bare CoSi2(111), ending in a Si-Co-Si trilayer, surface Co atom (bonded to 5 Si, and to O of the adsorbate; 0.5 Å below the adsorbate-free surface's top heavy atom) beside reacted O3 (split into 2 × O (on Si) and O (on Co and Si)), coverage 0.91 per nm² | RPBE ΔSCF on r²SCAN+rVV10 geometries (remark: its lab check passed, but had no case like this; its calibration, in a metal, may not carry over; other products may be lower) | E$_{B}$(Co 2p3/2) (E$_{F}$ = 0, calibrated to one experimental line): 778.15 eV
amorphous InGaZnO4 with 6.9 OH per nm², surface O atom (bonded to H, Zn and Ga; donating an H bond to F; 0.5 Å below the adsorbate-free surface's top heavy atom) beside reacted HF (split into F (on Ga) and H (on O)), coverage 0.86 per nm² | r²SCAN+rVV10 (remark: one small patch, and a learned potential made the glass; the surface is metastable, as it has a lower form; other products may be lower) | d(O–H): 0.98 Å | d(O–Zn): 1.91 Å | d(O–Ga): 1.94 Å | H···F distance of the donated hydrogen bond: 1.82 Å
gas-phase dissociative ionization e⁻ + Co(EtCp)H → Co(EtCp) + H⁺ + 2 e⁻ | ωB97M-V//ωB97X-D3(BJ) (remark: not checked against measurements) | thermochemical threshold at 0 K: 16.47 eV
wurtzite gallium nitride (P6$_{3}$mc, no. 186), Ge-H pair ($\mathrm{Ge_{Ga}}$–$\mathrm{H_{i}}$), total spin moment of 1 μB in the +1 charge state and 0 μB in the 0 charge state, with a metastable structure in the 0 charge state | HSE06 (remark: one charge is never the lowest (negative U); the pair isn't bound at some charges; such values missed their lab check) | ΔE$_{rel}$ at q = +1, initial geometry q = 0: 0.84 eV | Huang–Rhys factor S for relaxation in charge state +1 from the geometry of charge state 0: 22 | ħω_eff, charge state q = +1, along the +1/0 configuration coordinate: 34 meV | ΔE$_{rel}$ at q = 0, initial geometry q = +1: 0.82 eV | Huang–Rhys factor S for relaxation in charge state 0 from the geometry of charge state +1: 21 | ħω_eff, charge state q = 0, along the +1/0 configuration coordinate: 35 meV
OH-terminated α-cristobalite SiO$_{2}$(101) with 4.9 single Si-OH groups per nm², band of the symmetric C-H stretch of CH3 bonded to C (6 modes per cell) at the reacting site after the step O-H* + Mo(NtBu)2(NMe2)2 → O-Mo(NtBu)2(NMe2)* + HNMe2, lateral cell size 1.6 nm² | rev-vdW-DF2 (remark: not checked against measurements; the product may have lower forms) | IR intensity per cell from the dynamic dipole normal to the surface: 14 km/mol
clean (001) surface of C54-TiSi$_{2}$, reaction HfCl4 → HfCl3* + Cl* at a full inhibitor layer of trimethoxy(propyl)silane (bound by Si(nPr)(OMe)3 → SiC5H13O2* + CH3O*; 1.3 per nm²), lateral cell area: 1.57 nm² | r²SCAN+rVV10 (remark: not checked against measurements; from a constrained structure, not a true saddle; the inhibitors move aside, over an unknown barrier; the slab has a lower form) | transition-state energy relative to the separated reactants: -2.71 eV | increase in TS energy caused by the inhibitor, relative to the uninhibited surface, each at its best site: 0.68 eV
Σ27 (115)[1-10] symmetric tilt grain boundary in rock-salt MgO | PBEsol (remark: not checked against measurements) | work of separation, W$_{sep}$: 1.30 J m-2
the gas-phase ion-pair formation e⁻ + BFCl2 → BFCl⁺ + Cl⁻ + e⁻ | B2GP-PLYP-D3(BJ)//ωB97X-D3(BJ) (remark: not checked against measurements) | thermochemical threshold at 0 K: 9.42 eV
a-SiO$_{2}$ between two Mo(110) contacts (1.8 extra O/nm²), mean line of the regular Si atoms 3 to 5.5 Å from the metal in the amorphous SiO2 in a stack | PBEsol on r²SCAN geometries (remark: one small model of the interface; the stack has a lower, rebuilt form; the frozen core made Si's shifts 12% too large in test molecules) | RMS deviation of per-atom initial-state Si 2p shifts from their mean: 0.18 eV
a free-standing (100) film of 6 cation layers cut from monoclinic (P21/c) Hf0.5Zr0.5O2, Hf and Zr in alternate planes, 1×2 cell, bare | one-shot HSE06 on r²SCAN+rVV10 orbitals and geometries (remark: this method missed its lab check; the k-mesh can miss a band edge) | ionization energy from the bulk VBM averaged over both surfaces: 8.57 eV
reaction Al(Me-amd)I2* → AlI2* + Me-amd* on Al-terminated θ-CuAl2(001), Me-amd: N,N'-dimethylacetamidinate | RPBE//rev-vdW-DF2 (remark: this method puts whole depositions too far uphill) | reaction energy at infinite separation of the adsorbed species: -0.72 eV
tetragonal Hf$_{0.5}$Zr$_{0.5}$O$_{2}$ in P42/nmc with Ga at 3.12% and Sc at 3.12% of the cation sites and O vacancies at 1.56% of the O sites for charge neutrality, fully relaxed Hf$_{15}$Zr$_{15}$GaScO$_{63}$ supercell, one special quasi-random structure | PBEsol (remark: the same calculation in r2SCAN+rVV10 missed its lab check) | energy relative to the polar o-phase (Pca2_1): 21.5 meV per formula unit
IrO(EtCp) adsorbed on Ir(111) | rev-vdW-DF2 (remark: this method missed its lab check) | formation energy referenced to solid Ir and gas-phase CH$_{4}$, H$_{2}$O and H$_{2}$: 6.52 eV
amorphous In-Ga-Zn-O (In:Ga:Zn = 3:1:1), Zn atom (bonded to 3 O; to 4 O without the defect; 1.99 Å from the defect) at an O vacancy holding one H (charge -1; as H on metal; the missing O was bonded to 2 In and 1 Zn; nearest metals Ga at 1.1 Å, Zn at 1.8 Å, Zn at 2.0 Å, In at 3.3 Å and Zn at 3.4 Å) | r2SCAN (remark: not checked against measurements; a learned potential made the glass; it may ionize in a larger cell; metals trap two of the electrons, and in HSE06 such forms are almost never as stable as charge +1; without the cell's charged background, about 0.2 eV higher per unit of positive charge; with the core hole its sign may differ) | Zn 1s XPS binding energy shift (initial-state approximation) referenced to the mean of all Zn sites in the defect-free film: 0.73 eV | change in the atom's initial-state Zn 1s binding energy on introducing the defect: 0.82 eV
the aqueous cleavage of the Si-Si bond of Si(SiH3)(OH)F-SiH3 (a cluster model of silicon) by HF, 3 further explicit waters, etchant at 1 mol/L, associative path | ωB97M-V/SMD//B3LYP-D4 (remark: this method missed its lab check) | contribution of the gas-phase electronic energy to Δ‡G at T = 25 °C: 95.7 kJ mol⁻¹ | continuum solvation contribution to the Gibbs energy of activation at 25 °C: -76.8 kJ mol⁻¹ | zero-point correction to the Gibbs free energy barrier at 25 °C: 4.7 kJ mol⁻¹ | thermal enthalpy contribution to ΔG‡ at 25 °C: -0.5 kJ mol⁻¹ | entropic contribution (−TΔS‡) to the Gibbs free energy of activation at 25 °C: 51.6 kJ mol⁻¹
clean Si(001)-2×1, with one P atom in the nearest like top site that isn't bonded to the site, reaction SiH2Cl2(g) → SiHCl2* + H* (dissociative adsorption) at the two atoms of one dimer (bare Si and bare Si), 2.36 nm² cell | transition-state theory on HSE06-D3(BJ)//r²SCAN+rVV10 (remark: r2SCAN+rVV10 missed its lab check on barriers) | log10 of the surface reaction rate constant in s⁻¹, starting from the adsorbed state, at 800 °C: 10.2 | log10 of the surface reaction rate constant in s⁻¹, starting from the adsorbed state, at 1000 °C: 10.4
h-boron nitride (P6$_{3}$/mmc, no. 194), interstitial C ($\mathrm{C_{i}}$) | DD-RSH-CAM | minimum C–N interatomic distance in charge state +2: 1.33 Å | minimum C–N interatomic distance in charge state +1: 1.40 Å | minimum C–N interatomic distance in charge state 0: 1.43 Å | minimum C–B interatomic distance in charge state -1: 1.51 Å | minimum C–B interatomic distance in charge state -2: 1.50 Å
an O vacancy with added NH near the interface of amorphous Al2O3 on amorphous InGaZnO4, 1.5 Å into the amorphous InGaZnO4 from interface 1 | HISS (remark: one site in one model; a nearby site is lower; a lower state of another sort isn't counted; a lower structure may be missing; not checked against measurements) | NH-radical binding energy (bound if >0), q = +2 before and after binding: 3.63 eV | energy released on attaching a gas-phase NH radical with E$_{F}$ midway between the VBM and CBM of amorphous InGaZnO$_{4}$: 3.63 eV
W (110), bare, WCl5 adsorbed on a full inhibitor layer of butanethiol (bound by BuSH → C4H9* + S* + ½ H2; 2.7 per nm²), lateral cell area: 1.48 nm² | r²SCAN+rVV10 (remark: not checked against measurements; it binds more strongly between the inhibitors; the adsorbed precursor is ionized, so this holds only at about one per cell) | molecular adsorption energy, E(surface + molecule) − E(surface) − E(molecule): -1.54 eV
lone Mn atom on a substrate-free h-BN monolayer having a divacancy | RPBE on r²SCAN+rVV10 geometries (remark: the same calculation in r2SCAN+rVV10 missed its lab check) | binding energy at the most stable site, relative to the free atom (positive = bound): 6.07 eV | E$_{TS}$ − E$_{free}$ atom for penetration through the sheet: -5.94 eV | energy of the lowest-energy site referenced to the adatom on the pristine sheet: -6.14 eV | energy relative to an adatom on the pristine sheet at the transition state for passing through: -6.02 eV
AlBrCl$_{2}$ on Al-terminated γ-TiAl(110) | RPBE//rev-vdW-DF2 (remark: the same calculation in rev-vdW-DF2 missed its lab check) | adsorption energy E$_{ads}$ (negative = bound): -1.23 eV | formation energy referenced to solid Al and gas-phase HBr, HCl and H$_{2}$: -4.13 eV
e + CHFI$_{2}$ → H + CFI$_{2}$+ + 2e (dissociative ionization, gas phase) | B2GP-PLYP-D3(BJ)//ωB97X-D3(BJ) (remark: this method's mean absolute error is over its lab check's limit) | thermochemical threshold at 0 K: 11.52 eV
[MoO$_{2}$F(OH)(H$_{2}$O)$_{2}$] species in an aqueous medium, octahedral, S = 0 | B3LYP-D4/C-PCM with 12 explicit outer waters | average molybdenum–fluorine bond length: 1.939 Å | average Mo–O(oxo) bond length: 1.708 Å | average Mo–O(hydroxide) bond length: 1.893 Å | mean bond length ⟨Mo–O$_{w}$⟩: 2.325 Å | number of H-bonds donated by the solute to the outer waters: 5 | hydrogen-bond number N$_{HB}$ (donor: outer waters, acceptor: solute): 4
(-111)-oriented monoclinic HfO$_{2}$ after surface hydroxylation (2.3 × 10¹⁴ terminal and 2.3 × 10¹⁴ bridging OH groups/cm²), C atom (bonded to 3 H and C) of intact adsorbed BuSH, surface concentration Γ = 0.76 nm⁻² | HSE06 ΔSCF on r²SCAN+rVV10 geometries (remark: not checked against measurements) | core-level C 1s binding-energy shift (relative to C bonded to 3 H and C in gaseous BuSH): -1.02 eV
parallel bilayer of HfS2 on H-MoTe2 in AbA CaB stacking, atomic planes listed from the bottom, A/B/C for anions, layers strained to share one in-plane unit cell | HSE06-D3(BJ) on r²SCAN+rVV10 geometries (remark: not checked against measurements; sensitive to the layer spacing, which this method didn't relax) | energy with respect to AbA BcA stacking: 43.75 meV per unit cell
hafnium silicate (I4$_{1}$/amd, no. 141), N-H pair ($\mathrm{N_{O}}$–$\mathrm{H_{i}}$), charge +1, spin 1/2, about C1 symmetry, nucleus: O with 1 Si at 1.64 Å and 2 Hf at 2.14 to 2.29 Å, 2.64 Å from the atom with the most spin | HSE06 (remark: this charge is never the stable one) | oxygen-17 hyperfine interaction tensor eigenvalue closest to zero: -8.51 MHz | ¹⁷O HFC principal value A$_{ii}$ (second largest in magnitude): -8.77 MHz | principal component of A(¹⁷O) with the largest absolute value: -21.5 MHz | core-polarization contribution to the ¹⁷O isotropic hyperfine coupling constant: 3.25 MHz
amorphous In-Zn oxide (In:Zn = 1:2), In atom (with a share of the trapped electrons; neighbours O at 2.12, 2.13, 2.22, 2.28 and 2.52 Å; nearest metal Zn at 2.67 Å; 1.97 Å from the defect) at an O vacancy (charge 0; the missing O was bonded to 2 In and 2 Zn; nearest metals In at 2.0 Å, Zn at 2.0 Å, Zn at 2.1 Å, In at 2.4 Å and Zn at 3.4 Å) | LAK on r²SCAN geometries (remark: such values missed their lab check, which had only other elements; a learned potential made the glass; it may ionize in a larger cell) | ¹¹⁵In NQCC (C_Q): 193 MHz | asymmetry η$_{Q}$ of the quadrupole coupling tensor: 0.26
gas-phase dissociation MgHEt → MgEt + H | CCSD(T)//ωB97X-D3(BJ) (remark: not checked against measurements) | bond dissociation energy at 0 K: 2.95 eV
amorphous In-Ga-Zn-O (In:Ga:Zn = 1:1:2), O atom (bonded to 2 In and 1 Zn at 1.93 to 2.17 Å), no defects, quench #2 | r2SCAN (remark: such values missed their lab check; a learned potential made the glass) | ¹⁷O quadrupole coupling constant (C_Q): 6.29 MHz | asymmetry η$_{Q}$ of the quadrupole coupling tensor: 0.15
amorphous In-Ga-Zn oxide (In:Ga:Zn = 4:1:1), O atom (of a hydroxyl; neighbours Ga at 1.85 Å (which has 4 O), In at 2.16 Å (4 O); H at 1.007 Å; 1.01 Å from the defect) at an O vacancy holding two H (charge +2; as one H on metal and a hydroxyl; the missing O was bonded to 2 In, 1 Ga and 1 Zn; nearest metals In at 1.6 Å, Ga at 2.4 Å, In at 2.5 Å, Zn at 2.8 Å and In at 3.7 Å) | LAK ΔSCF on r²SCAN geometries (remark: a learned potential made the glass; without the cell's charged background, about 0.2 eV higher per unit of positive charge) | O 1s BE shift vs. mean O BE of the defect-free film: 1.48 eV
TaPd$_{2}$ (Immm, no. 71), Fuchs–Sondheimer p = 0, no grain-boundary scattering, averaged over orientations | PBEsol + a Boltzmann size-effect model (remark: not checked against measurements; its bulk resistivity comes from a calculation that missed its lab check) | resistivity at 295 K for a film thickness of 5 nm: 28.7 μΩ·cm | resistivity at 295 K for a film thickness of 10 nm: 22.6 μΩ·cm | resistivity at 295 K for a film thickness of 20 nm: 19.3 μΩ·cm | resistivity at 295 K for a film thickness of 50 nm: 17.3 μΩ·cm
unpassivated, adsorbate-free Si(001) surface, 2×1, reaction SiCl2(g) → SiCl2* (addition to dangling bonds; the Si atom bridges the two sites) at the two atoms of one dimer (bare Si and bare Si), 2.36 nm² slab cell | r²SCAN+rVV10 | ZPE contribution to the overall reaction energy, from the separated reactants to the product: 0.07 eV